First-principles data

At the GGA-PBE level, a neutral germanium-on-silicon antisite in Ge3Si3N8 (space group R-3m, no. 166) (pure-element reservoirs, 28-atom supercell) shows a ΔEf of 2.70 eV.
According to GGA-PBE, a neutral missing nitrogen atom (next to 3 Ge and 1 Sn) in SnGe3Si2N8 (space group R3m, no. 160) (pure-element reservoirs, 28-atom supercell) (remark: doubtful: it includes the strain energy of another functional's geometry) has a ΔEf of 1.22 eV.
According to GGA-PBEsol, a neutral missing magnesium atom (site 1 of 3) in MgZnO2 (space group P3m1, no. 156) (pure-element reservoirs, 36-atom supercell) has a ΔEf of 8.65 eV.
At the MACE-MPA-0 (machine-learned potential) level, a neutral missing oxygen atom (4-fold site) in orthorhombic barium metaplumbate (pure-element reservoirs, 30-atom supercell) shows a ΔEf of 1.38 eV.
At the r²SCAN level, a neutral H interstitial in Ge2SiC (space group Pmn21) (32-atom cell, from the pure elements) (remark: doubtful: it includes the strain energy of another functional's geometry) shows a ΔEf of 0.40 eV.
According to r²SCAN, a neutral missing titanium atom in hexagonal titanium diboride (supercell of 24 atoms, under titanium-rich conditions) has a ΔEf of 5.56 eV.
According to GGA-PBEsol, a neutral missing gallium atom (site 2 of 2) in Ga3AlAs4 (space group P-4m2, no. 115) (32-atom supercell at +1% equibiaxial strain parallel to (001), pure elements as reservoirs) has a ΔEf of 3.33 eV.
At the PET-OMat-S (machine-learned potential) level, a neutral missing aluminum atom in Na3AlP2 (space group C2/c, no. 15) (pure-element reservoirs, 24-atom supercell) shows a ΔEf of 4.30 eV.
At the PBEsol+D3(BJ) level, a neutral Li interstitial in wurtzite ZnS (space group P63mc) (36-atom cell, Zn-rich) (remark: doubtful: it includes the strain energy of another functional's geometry) shows a ΔEf of 0.48 eV.
At the SevenNet-0 (machine-learned potential) level, a neutral Ge-on-Si antisite in Ge7Si (space group Amm2) (32-atom cell, Si-rich) shows a ΔEf of 0.07 eV.
At the LDA level, a neutral missing oxygen atom (site 4 of 4) in Re3MoO12 (space group P4/mmm, no. 123) (pure-element reservoirs, 32-atom supercell) (remark: doubtful: it includes the strain energy of another functional's geometry) shows a ΔEf of 4.16 eV.
At the MACE-MPA-0 (machine-learned potential) level, a neutral missing silicon atom (next to 4 Si) in Si2GeSn (space group P-6m2, no. 187) (pure-element reservoirs, 32-atom supercell) shows a ΔEf of 2.73 eV.
According to MACE-MPA-0 (machine-learned potential), a neutral As vacancy in cubic BAs (space group F-43m) (32-atom cell, As-rich) has a ΔEf of 3.45 eV.
According to PET-OMAD-S (machine-learned potential), a neutral missing cadmium atom (next to 3 S and 1 Se) in Cd3SSeTe (space group P3m1, no. 156) (pure-element reservoirs, 24-atom supercell) has a ΔEf of 3.08 eV.
According to rev-vdW-DF2, a neutral missing sulfur atom (site 1 of 2) in Pt5S2Se8 (space group P1, no. 1) (pure-element reservoirs, 30-atom supercell) (remark: doubtful: it includes the strain energy of another functional's geometry) has a ΔEf of 2.22 eV.
According to LDA, a neutral missing gold atom (6-fold site) in BaAu5 (space group P6/mmm, no. 191) (supercell of 36 atoms, under gold-rich conditions) has a ΔEf of 0.64 eV.